crystal, space group, case, theory, remark, result
orthorhombic AlO(OH) (aluminium oxyhydroxide), Pmn2₁, -, r²SCAN, -, root mean square displacement (RMSD) of H along the crystallographic a axis at 298 K 0.130 Å; √⟨u_b²⟩ of H at 298 K 0.108 Å; u_rms of H along c at 298 K 0.111 Å
Cs4CdSb2Cl12, R-3m, electrons, r2SCAN + spin-orbit coupling, -, maximum S²σ/τ at room temperature 8.3 ×10¹⁰ W/(m K² s); maximum S²σ/τ at 600 K 15 ×10¹⁰ W/(m K² s); maximum S²σ/τ at 900 K 16 ×10¹⁰ W/(m K² s)
olivine-type Ca₂SiSe₄, -, at T = 300 K, r2SCAN+rVV10, -, lattice thermal conductivity along the a axis 1.6 W m-1 K-1; phonon thermal conductivity along b 2.4 W m-1 K-1; phonon thermal conductivity parallel to c 3.1 W m-1 K-1
cubic In₂Si₂O₇ (indium disilicate), Fd3̄m, -, r²SCAN, -, high-frequency dielectric constant ε∞ 3.89; ionic part of the relative permittivity 14.3; n 1.97; birefringence 0.000; normal-incidence reflectance below the band gap 0.107; electronic part of the polarisability (αel) 12.3 Å³ per formula unit
ScNiP, Pnma, electrons, r2SCAN + spin-orbit coupling, "The undoped crystal's own electrons and holes change the coefficient by 10 μV/K or more up to 10²⁰ per cm³ at 300 K, up to 10²¹ at 600 K and up to 10²¹ at 900 K, and the second set's often at heavier doping and lower temperature too. Those values hang on the overlap, and on giving electrons and holes the same relaxation time. r2SCAN can close a real gap. HSE06 gives these bands no gap", maximum S²σ/τ at room temperature 16 ×10¹⁰ W/(m K² s); maximum S²σ/τ at 600 K 39 ×10¹⁰ W/(m K² s); maximum S²σ/τ at 900 K 44 ×10¹⁰ W/(m K² s)
trigonal MgCdSeS, P3m1, -, r2SCAN+rVV10 and r2SCAN, signs depend on the cell's orientation, piezoelectric strain coefficient d15 -13.9 pC/N; piezoelectric strain coefficient d22 0.6 pC/N; piezoelectric strain coefficient d31 -5.0 pC/N; piezoelectric strain coefficient d33 10.3 pC/N
orthorhombic AlSbO₄ (aluminum antimonate), Cmmm, at T = 300 K, r²SCAN, -, third-order force as a percentage of the second-order force for classical thermal displacements 11; percentage contribution of four-phonon processes to the scattering of heat-carrying phonons 3; percentage contribution of tunneling to thermal conductivity 1
rhombohedral PtSe₂ (platinum diselenide), R3̄m, -, r2SCAN+rVV10 and r2SCAN, -, dimensionless Fröhlich hole–phonon coupling constant 0.071; binding energy E_pol of a hole polaron 2.0 meV; polaron effective mass mp* (holes) 1.0 mₑ; averaged LO-phonon energy ELO 28 meV
trigonal Zr₂N₂S, P3̄m1, electron carriers, r2SCAN + spin-orbit coupling, "The undoped crystal's own electrons and holes change the coefficient by 10 μV/K or more up to 10¹⁸ per cm³ at 900 K, and the second set's often at heavier doping and lower temperature too. Those values hang on the gap, and on giving electrons and holes the same relaxation time. r2SCAN usually makes a gap too narrow. HSE06 gives these bands a gap of 1.42 eV", Seebeck coefficient at room temperature and a carrier concentration of 1e+18 cm⁻³ -455 uV/K; Seebeck coefficient at room temperature and a carrier concentration of 1e+19 cm⁻³ -261 uV/K; Seebeck coefficient at room temperature and a carrier concentration of 1e+20 cm⁻³ -97 uV/K; Seebeck coefficient at room temperature and a carrier concentration of 1e+21 cm⁻³ -24 uV/K
RuAl6, Cmcm, -, r²SCAN, -, dω_max/dP 5.4 cm-1/GPa; Grüneisen parameter of the highest-frequency mode 1.44; lowest Grüneisen parameter among modes from 50 cm-1 upward 0.9; B0 122 GPa
tetragonal Tl₂TeBr₆, P4/mnc, electron carriers, r2SCAN + spin-orbit coupling, -, Seebeck coefficient at 600 K and a carrier concentration of 1e+18 cm⁻³ -616 uV/K; Seebeck coefficient at 600 K and a carrier concentration of 1e+19 cm⁻³ -418 uV/K; Seebeck coefficient at 600 K and a carrier concentration of 1e+20 cm⁻³ -232 uV/K; Seebeck coefficient at 600 K and a carrier concentration of 1e+21 cm⁻³ -82 uV/K
rhombohedral Ca₃NiTiO₆, R3̄c, -, r2SCAN+U, -, u_rms of O along c at 298 K 0.082 Å; rms thermal displacement of O atoms normal to the c axis at 298 K 0.088 Å